Computed values

Task: estimate the DD-r²SCAN result for N_{i} in α-quartz SiO2 (spin magnetic moments of 1 and 0 μB in charge states -2 and -3, respectively, metastable in charge state -2) (remark: one charge is never the lowest (negative U); an unsure charge correction; one vibration describes it poorly; such values missed their lab check).
Answer: Huang–Rhys factor S for relaxation in charge state -2 from the geometry of charge state -3 57, effective vibrational quantum ħΩ at charge -2 along the generalized coordinate Q between charge states -2 and -3 32 meV, Huang–Rhys factor S for relaxation in charge state -3 from the geometry of charge state -2 100, effective vibrational quantum ħΩ at charge -3 along the generalized coordinate Q between charge states -2 and -3 23 meV and PL FWHM (0 K, hole capture, initial charge -3) 0.57 eV

Q: What does r2SCAN give for interstitial Ge in diamond cubic Si (Fd-3m) (net spin 1 μB at charge +1 and 0 μB at charge 0, in a metastable form at charge 0) (remark: one charge is never the lowest (negative U); one vibration describes it poorly; such values missed their lab check)?
A: The Huang–Rhys factor S for relaxation in charge state +1 from the geometry of charge state 0 is 36, the effective vibrational quantum ħΩ at charge +1 along the generalized coordinate Q between charge states +1 and 0 is 11 meV and the effective vibrational quantum ħΩ at charge 0 along the generalized coordinate Q between charge states +1 and 0 is 9 meV.

Q: What does HISS give for Pd_{Hf} in monoclinic HfO2 (spin state with total moment 1 μB for defect charge -3 and 0 μB for defect charge -4) (remark: it has rearranged away from the named sites; a lower electronic state was found; one vibration describes it poorly; such values missed their lab check)?
A: The Huang–Rhys factor S for relaxation in charge state -3 from the geometry of charge state -4 is 92, the effective vibrational quantum ħΩ at charge -3 along the generalized coordinate Q between charge states -3 and -4 is 21 meV, the Huang–Rhys factor S for relaxation in charge state -4 from the geometry of charge state -3 is 82 and the effective vibrational quantum ħΩ at charge -4 along the generalized coordinate Q between charge states -3 and -4 is 23 meV.

Task: estimate the HISS result for V_{N}–H_{i} in α-GaN (spin state with total moment 0 μB for defect charge +2 and 1 μB for defect charge +1) (remark: one charge is never the lowest (negative U); one vibration describes it poorly; such values missed their lab check).
Answer: Huang–Rhys factor S for relaxation in charge state +2 from the geometry of charge state +1 38, effective vibrational quantum ħΩ at charge +2 along the generalized coordinate Q between charge states +2 and +1 34 meV, effective vibrational quantum ħΩ at charge +1 along the generalized coordinate Q between charge states +2 and +1 43 meV and PL FWHM (0 K, hole capture, initial charge +1) 0.51 eV

Task: estimate the DD-r²SCAN result for N_{Si} in beta-Si3N4 (#176) (spin magnetic moments of 0 and 1 μB in charge states -3 and -4, respectively, metastable in charge state -3) (remark: a lower electronic state was found; one charge is never the lowest (negative U); the same atoms are lower as another defect; an unsure charge correction; one vibration describes it poorly; such values missed their lab check).
Answer: Huang–Rhys factor S for relaxation in charge state -3 from the geometry of charge state -4 22, effective vibrational quantum ħΩ at charge -3 along the generalized coordinate Q between charge states -3 and -4 59 meV, effective vibrational quantum ħΩ at charge -4 along the generalized coordinate Q between charge states -3 and -4 55 meV and PL FWHM (0 K, hole capture, initial charge -4) 0.48 eV

Q: What does r2SCAN give for Os_{Al} in α-Al2O3 (#167) (spin state with total moment 1 μB for defect charge -2 and 0 μB for defect charge -3) (remark: one charge is never the lowest (negative U); one vibration describes it poorly; such values missed their lab check)?
A: The Huang–Rhys factor S for relaxation in charge state -2 from the geometry of charge state -3 is 62, the effective vibrational quantum ħΩ at charge -2 along the generalized coordinate Q between charge states -2 and -3 is 38 meV and the effective vibrational quantum ħΩ at charge -3 along the generalized coordinate Q between charge states -2 and -3 is 47 meV.

Q: What does DD-r²SCAN give for H_{i}–O_{i} in InGaZnO4 (#10) (ordered cations, spin moment of 0 μB in the +1 charge state and 1 μB in the 0 charge state, with the +1 state in a metastable geometry) (remark: a lower electronic state was found; one charge is never the lowest (negative U); one vibration describes it poorly; such values missed their lab check)?
A: The Huang–Rhys factor S for relaxation in charge state +1 from the geometry of charge state 0 is 73, the effective vibrational quantum ħΩ at charge +1 along the generalized coordinate Q between charge states +1 and 0 is 44 meV and the effective vibrational quantum ħΩ at charge 0 along the generalized coordinate Q between charge states +1 and 0 is 29 meV.

Task: estimate the DD-r²SCAN result for a vacancy of O in beta-Ga2O3 (C2/m) (on the O site with 3 Ga neighbours at a mean 1.91 Å, net spin 0 μB at charge +2 and 1 μB at charge +1, in a metastable form at charge +2) (remark: one charge is never the lowest (negative U); one vibration describes it poorly; from an extrapolated curve; such values missed their lab check).
Answer: Huang–Rhys factor S for relaxation in charge state +1 from the geometry of charge state +2 86

Task: estimate the DD-r²SCAN result for Si_{i} in zinc-blende SiGe (#216) (ordered alloy, total magnetic moment 0 μB for q = +2 and 1 μB for q = +1) (remark: it has rearranged away from the named sites; one charge is never the lowest (negative U); one vibration describes it poorly; such values missed their lab check).
Answer: Huang–Rhys factor S for relaxation in charge state +2 from the geometry of charge state +1 43, effective vibrational quantum ħΩ at charge +2 along the generalized coordinate Q between charge states +2 and +1 21 meV, Huang–Rhys factor S for relaxation in charge state +1 from the geometry of charge state +2 2.5 and effective vibrational quantum ħΩ at charge +1 along the generalized coordinate Q between charge states +2 and +1 11 meV

Task: estimate the DD-r²SCAN result for P_{Si}–H_{i} in 4H-SiC (#186) (cubic-like Si lattice site (k), N↑ − N↓ = 0 at charge +2 and 1 at charge +1 (moments in μB), local-minimum but not lowest-energy structure at charge +1) (remark: one charge is never the lowest (negative U); it has rearranged away from the named sites; the pair isn't bound at some charges; one vibration describes it poorly; such values missed their lab check).
Answer: Huang–Rhys factor S for relaxation in charge state +2 from the geometry of charge state +1 15, effective vibrational quantum ħΩ at charge +2 along the generalized coordinate Q between charge states +2 and +1 53 meV, effective vibrational quantum ħΩ at charge +1 along the generalized coordinate Q between charge states +2 and +1 60 meV and PL FWHM (0 K, hole capture, initial charge +1) 0.34 eV